First-principles data

## Sr2AgO2F (space group R-3m, #166), holes
HSE06 + spin-orbit coupling results
Seebeck coefficient at 300 K and a carrier concentration of 1e+18 cm⁻³: 768 uV/K
Seebeck coefficient at 300 K and a carrier concentration of 1e+19 cm⁻³: 570 uV/K
Seebeck coefficient at 300 K and a carrier concentration of 1e+20 cm⁻³: 372 uV/K
Seebeck coefficient at 300 K and a carrier concentration of 1e+21 cm⁻³: 173 uV/K

## K2HgO2 (space group I4/mmm, #139), holes
r2SCAN + spin-orbit coupling results
Seebeck coefficient at 300 K and a carrier concentration of 1e+18 cm⁻³: 670 uV/K
Seebeck coefficient at 300 K and a carrier concentration of 1e+19 cm⁻³: 472 uV/K
Seebeck coefficient at 300 K and a carrier concentration of 1e+20 cm⁻³: 277 uV/K
Seebeck coefficient at 300 K and a carrier concentration of 1e+21 cm⁻³: 109 uV/K

## CaTi(SO4)3 (space group R3c), electrons
r2SCAN + spin-orbit coupling results
remark: The electrons are so heavy that they may hop rather than move in bands, which the calculation assumes
Seebeck coefficient at 300 K and a carrier concentration of 1e+18 cm⁻³: -747 uV/K
Seebeck coefficient at 300 K and a carrier concentration of 1e+19 cm⁻³: -549 uV/K
Seebeck coefficient at 300 K and a carrier concentration of 1e+20 cm⁻³: -350 uV/K
Seebeck coefficient at 300 K and a carrier concentration of 1e+21 cm⁻³: -146 uV/K

## Pd3P2Se6S2 (space group P-3m1, #164), holes
r2SCAN + spin-orbit coupling results
remark: The undoped crystal's own electrons and holes change the coefficient by 10 μV/K or more up to 10¹⁸ per cm³ at 900 K, and the second set's often at heavier doping and lower temperature too. Those values hang on the gap, and on giving electrons and holes the same relaxation time. r2SCAN usually makes a gap too narrow. HSE06 gives these bands a gap of 2.07 eV
Seebeck coefficient at 300 K and a carrier concentration of 1e+18 cm⁻³: 560 uV/K
Seebeck coefficient at 300 K and a carrier concentration of 1e+19 cm⁻³: 364 uV/K
Seebeck coefficient at 300 K and a carrier concentration of 1e+20 cm⁻³: 184 uV/K
Seebeck coefficient at 300 K and a carrier concentration of 1e+21 cm⁻³: 85 uV/K

## NdAgPb (space group P63mc), holes
HSE06 hybrid DFT results
Seebeck coefficient at 300 K and a carrier concentration of 1e+18 cm⁻³: -17 uV/K
Seebeck coefficient at 300 K and a carrier concentration of 1e+19 cm⁻³: -16 uV/K
Seebeck coefficient at 300 K and a carrier concentration of 1e+20 cm⁻³: -15 uV/K
Seebeck coefficient at 300 K and a carrier concentration of 1e+21 cm⁻³: 7 uV/K

## Na5GaGe2 (space group P21/m, #11), holes
HSE06 + spin-orbit coupling results
Seebeck coefficient at 300 K and a carrier concentration of 1e+18 cm⁻³: 550 uV/K
Seebeck coefficient at 300 K and a carrier concentration of 1e+19 cm⁻³: 354 uV/K
Seebeck coefficient at 300 K and a carrier concentration of 1e+20 cm⁻³: 175 uV/K
Seebeck coefficient at 300 K and a carrier concentration of 1e+21 cm⁻³: 77 uV/K

## Tm2O2(CN2) (space group P-3m1, #164), electrons
r2SCAN + spin-orbit coupling results
Seebeck coefficient at 300 K and a carrier concentration of 1e+18 cm⁻³: -449 uV/K
Seebeck coefficient at 300 K and a carrier concentration of 1e+19 cm⁻³: -255 uV/K
Seebeck coefficient at 300 K and a carrier concentration of 1e+20 cm⁻³: -96 uV/K
Seebeck coefficient at 300 K and a carrier concentration of 1e+21 cm⁻³: -31 uV/K

## post-perovskite MgGeO3 (space group Cmcm), electrons
r2SCAN + spin-orbit coupling results
Seebeck coefficient at 300 K and a carrier concentration of 1e+18 cm⁻³: -346 uV/K
Seebeck coefficient at 300 K and a carrier concentration of 1e+19 cm⁻³: -162 uV/K
Seebeck coefficient at 300 K and a carrier concentration of 1e+20 cm⁻³: -46 uV/K

## holmium hydride oxide (HoHO) (space group F-43m, #216), holes
HSE06 hybrid DFT results
Seebeck coefficient at 300 K and a carrier concentration of 1e+18 cm⁻³: 756 uV/K
Seebeck coefficient at 300 K and a carrier concentration of 1e+19 cm⁻³: 558 uV/K
Seebeck coefficient at 300 K and a carrier concentration of 1e+20 cm⁻³: 361 uV/K
Seebeck coefficient at 300 K and a carrier concentration of 1e+21 cm⁻³: 179 uV/K

## ordered Cd0.5Zn0.5S (space group I-42d, #122), holes
HSE06 + spin-orbit coupling results
Seebeck coefficient at 300 K and a carrier concentration of 1e+18 cm⁻³: 562 uV/K
Seebeck coefficient at 300 K and a carrier concentration of 1e+19 cm⁻³: 366 uV/K
Seebeck coefficient at 300 K and a carrier concentration of 1e+20 cm⁻³: 192 uV/K
Seebeck coefficient at 300 K and a carrier concentration of 1e+21 cm⁻³: 67 uV/K

## Ba3Al4O9 (space group P-1, #2), holes
HSE06 + spin-orbit coupling results
remark: The holes are so heavy that they may hop rather than move in bands, which the calculation assumes
Seebeck coefficient at 300 K and a carrier concentration of 1e+18 cm⁻³: 706 uV/K
Seebeck coefficient at 300 K and a carrier concentration of 1e+19 cm⁻³: 508 uV/K
Seebeck coefficient at 300 K and a carrier concentration of 1e+20 cm⁻³: 309 uV/K
Seebeck coefficient at 300 K and a carrier concentration of 1e+21 cm⁻³: 108 uV/K

## LuBi2O4I (space group P4/mmm, #123), electrons
HSE06 + spin-orbit coupling results
Seebeck coefficient at 300 K and a carrier concentration of 1e+18 cm⁻³: -329 uV/K
Seebeck coefficient at 300 K and a carrier concentration of 1e+19 cm⁻³: -148 uV/K
Seebeck coefficient at 300 K and a carrier concentration of 1e+20 cm⁻³: -41 uV/K

## gamma-lithium metaborate, electrons
r2SCAN + spin-orbit coupling results
Seebeck coefficient at 300 K and a carrier concentration of 1e+18 cm⁻³: -414 uV/K
Seebeck coefficient at 300 K and a carrier concentration of 1e+19 cm⁻³: -222 uV/K
Seebeck coefficient at 300 K and a carrier concentration of 1e+20 cm⁻³: -73 uV/K

## calcium diamide (Ca(NH2)2) (space group P21/c, #14), holes
HSE06 + spin-orbit coupling results
Seebeck coefficient at 300 K and a carrier concentration of 1e+18 cm⁻³: 684 uV/K
Seebeck coefficient at 300 K and a carrier concentration of 1e+19 cm⁻³: 487 uV/K
Seebeck coefficient at 300 K and a carrier concentration of 1e+20 cm⁻³: 293 uV/K
Seebeck coefficient at 300 K and a carrier concentration of 1e+21 cm⁻³: 132 uV/K

## BaCa2In6O12 (space group P-6), electrons
HSE06 + spin-orbit coupling results
Seebeck coefficient at 300 K and a carrier concentration of 1e+18 cm⁻³: -328 uV/K
Seebeck coefficient at 300 K and a carrier concentration of 1e+19 cm⁻³: -148 uV/K
Seebeck coefficient at 300 K and a carrier concentration of 1e+20 cm⁻³: -40 uV/K

## Pb2O3 (space group Cmcm), electrons
HSE06 + spin-orbit coupling results
Seebeck coefficient at 300 K and a carrier concentration of 1e+18 cm⁻³: -394 uV/K
Seebeck coefficient at 300 K and a carrier concentration of 1e+19 cm⁻³: -204 uV/K
Seebeck coefficient at 300 K and a carrier concentration of 1e+20 cm⁻³: -65 uV/K

## wolframite-type scandium orthoniobate, electrons
r2SCAN + spin-orbit coupling results
Seebeck coefficient at 300 K and a carrier concentration of 1e+18 cm⁻³: -622 uV/K
Seebeck coefficient at 300 K and a carrier concentration of 1e+19 cm⁻³: -426 uV/K
Seebeck coefficient at 300 K and a carrier concentration of 1e+20 cm⁻³: -247 uV/K
Seebeck coefficient at 300 K and a carrier concentration of 1e+21 cm⁻³: -140 uV/K

## AgMg2AlS4 (space group I-42m, #121), holes
r2SCAN + spin-orbit coupling results
Seebeck coefficient at 300 K and a carrier concentration of 1e+18 cm⁻³: 704 uV/K
Seebeck coefficient at 300 K and a carrier concentration of 1e+19 cm⁻³: 506 uV/K
Seebeck coefficient at 300 K and a carrier concentration of 1e+20 cm⁻³: 311 uV/K
Seebeck coefficient at 300 K and a carrier concentration of 1e+21 cm⁻³: 136 uV/K

## orthorhombic magnesium silicon nitride, electrons
HSE06 + spin-orbit coupling results
Seebeck coefficient at 300 K and a carrier concentration of 1e+18 cm⁻³: -364 uV/K
Seebeck coefficient at 300 K and a carrier concentration of 1e+19 cm⁻³: -178 uV/K
Seebeck coefficient at 300 K and a carrier concentration of 1e+20 cm⁻³: -51 uV/K

## Ni2In-type CaH2 (space group P63/mmc), holes
r2SCAN + spin-orbit coupling results
Seebeck coefficient at 300 K and a carrier concentration of 1e+18 cm⁻³: 393 uV/K
Seebeck coefficient at 300 K and a carrier concentration of 1e+19 cm⁻³: 201 uV/K
Seebeck coefficient at 300 K and a carrier concentration of 1e+20 cm⁻³: 57 uV/K

## Ba2CuO2Cl (space group R-3m, #166), electrons
r2SCAN + spin-orbit coupling results
Seebeck coefficient at 300 K and a carrier concentration of 1e+18 cm⁻³: -639 uV/K
Seebeck coefficient at 300 K and a carrier concentration of 1e+19 cm⁻³: -441 uV/K
Seebeck coefficient at 300 K and a carrier concentration of 1e+20 cm⁻³: -249 uV/K
Seebeck coefficient at 300 K and a carrier concentration of 1e+21 cm⁻³: -82 uV/K

## holmium(III) arsenate (HoAsO4) (space group I41/amd, #141), electrons
r2SCAN + spin-orbit coupling results
Seebeck coefficient at 300 K and a carrier concentration of 1e+18 cm⁻³: -392 uV/K
Seebeck coefficient at 300 K and a carrier concentration of 1e+19 cm⁻³: -202 uV/K
Seebeck coefficient at 300 K and a carrier concentration of 1e+20 cm⁻³: -64 uV/K

## MgAl2H8 (space group P-3m1), electrons
r2SCAN + spin-orbit coupling results
Seebeck coefficient at 300 K and a carrier concentration of 1e+18 cm⁻³: -553 uV/K
Seebeck coefficient at 300 K and a carrier concentration of 1e+19 cm⁻³: -356 uV/K
Seebeck coefficient at 300 K and a carrier concentration of 1e+20 cm⁻³: -168 uV/K
Seebeck coefficient at 300 K and a carrier concentration of 1e+21 cm⁻³: -44 uV/K

## ordered Ge0.5Si0.5O2 (space group I-4, #82), holes
HSE06 + spin-orbit coupling results
remark: The holes are so heavy that they may hop rather than move in bands, which the calculation assumes
Seebeck coefficient at 300 K and a carrier concentration of 1e+18 cm⁻³: 868 uV/K
Seebeck coefficient at 300 K and a carrier concentration of 1e+19 cm⁻³: 669 uV/K
Seebeck coefficient at 300 K and a carrier concentration of 1e+20 cm⁻³: 471 uV/K
Seebeck coefficient at 300 K and a carrier concentration of 1e+21 cm⁻³: 273 uV/K

## Zn2VO3(PO4) (space group Cm, #8), electrons
HSE06 + spin-orbit coupling results
remark: The electrons are so heavy that they may hop rather than move in bands, which the calculation assumes
Seebeck coefficient at 300 K and a carrier concentration of 1e+18 cm⁻³: -710 uV/K
Seebeck coefficient at 300 K and a carrier concentration of 1e+19 cm⁻³: -511 uV/K
Seebeck coefficient at 300 K and a carrier concentration of 1e+20 cm⁻³: -315 uV/K
Seebeck coefficient at 300 K and a carrier concentration of 1e+21 cm⁻³: -134 uV/K

## Ba3SnO (space group Imma, #74), holes
r2SCAN + spin-orbit coupling results
remark: The undoped crystal's own electrons and holes change the coefficient by 10 μV/K or more up to 10¹⁹ per cm³ at 300 K, up to 10²⁰ at 600 K and up to 10²⁰ at 900 K, and the second set's often at heavier doping and lower temperature too. Those values hang on the gap, and on giving electrons and holes the same relaxation time. r2SCAN usually makes a gap too narrow. HSE06 gives these bands a gap of 0.02 eV
Seebeck coefficient at 300 K and a carrier concentration of 1e+18 cm⁻³: 9 uV/K
Seebeck coefficient at 300 K and a carrier concentration of 1e+19 cm⁻³: 86 uV/K
Seebeck coefficient at 300 K and a carrier concentration of 1e+20 cm⁻³: 55 uV/K
Seebeck coefficient at 300 K and a carrier concentration of 1e+21 cm⁻³: 36 uV/K

## CsTmS2 (space group R-3m), holes
HSE06 hybrid DFT results
Seebeck coefficient at 300 K and a carrier concentration of 1e+18 cm⁻³: 569 uV/K
Seebeck coefficient at 300 K and a carrier concentration of 1e+19 cm⁻³: 372 uV/K
Seebeck coefficient at 300 K and a carrier concentration of 1e+20 cm⁻³: 186 uV/K
Seebeck coefficient at 300 K and a carrier concentration of 1e+21 cm⁻³: 60 uV/K

## La6MgGe2S14 (space group P3, #143), holes
HSE06 + spin-orbit coupling results
Seebeck coefficient at 300 K and a carrier concentration of 1e+18 cm⁻³: 471 uV/K
Seebeck coefficient at 300 K and a carrier concentration of 1e+19 cm⁻³: 278 uV/K
Seebeck coefficient at 300 K and a carrier concentration of 1e+20 cm⁻³: 119 uV/K
Seebeck coefficient at 300 K and a carrier concentration of 1e+21 cm⁻³: 33 uV/K

## LiY(CN2)2 (space group Pbcn, #60), electrons
HSE06 + spin-orbit coupling results
Seebeck coefficient at 300 K and a carrier concentration of 1e+18 cm⁻³: -643 uV/K
Seebeck coefficient at 300 K and a carrier concentration of 1e+19 cm⁻³: -446 uV/K
Seebeck coefficient at 300 K and a carrier concentration of 1e+20 cm⁻³: -258 uV/K
Seebeck coefficient at 300 K and a carrier concentration of 1e+21 cm⁻³: -115 uV/K

## rock-salt barium monoselenide, holes
r2SCAN + spin-orbit coupling results
Seebeck coefficient at 300 K and a carrier concentration of 1e+18 cm⁻³: 536 uV/K
Seebeck coefficient at 300 K and a carrier concentration of 1e+19 cm⁻³: 340 uV/K
Seebeck coefficient at 300 K and a carrier concentration of 1e+20 cm⁻³: 163 uV/K
Seebeck coefficient at 300 K and a carrier concentration of 1e+21 cm⁻³: 86 uV/K

## Ba3ZnON2 (space group P4/mmm, #123), electrons
r2SCAN + spin-orbit coupling results
remark: The undoped crystal's own electrons and holes change the coefficient by 10 μV/K or more up to 10¹⁸ per cm³ at 600 K and up to 10¹⁹ at 900 K, and the second set's often at heavier doping and lower temperature too. Those values hang on the gap, and on giving electrons and holes the same relaxation time. r2SCAN usually makes a gap too narrow. HSE06 gives these bands a gap of 1.21 eV
Seebeck coefficient at 300 K and a carrier concentration of 1e+18 cm⁻³: -496 uV/K
Seebeck coefficient at 300 K and a carrier concentration of 1e+19 cm⁻³: -302 uV/K
Seebeck coefficient at 300 K and a carrier concentration of 1e+20 cm⁻³: -132 uV/K
Seebeck coefficient at 300 K and a carrier concentration of 1e+21 cm⁻³: -39 uV/K

## (UO2)2(C2O4)(OH)2·2H2O (space group P-1, #2), holes
HSE06 + spin-orbit coupling results
Seebeck coefficient at 300 K and a carrier concentration of 1e+18 cm⁻³: 683 uV/K
Seebeck coefficient at 300 K and a carrier concentration of 1e+19 cm⁻³: 485 uV/K
Seebeck coefficient at 300 K and a carrier concentration of 1e+20 cm⁻³: 291 uV/K
Seebeck coefficient at 300 K and a carrier concentration of 1e+21 cm⁻³: 119 uV/K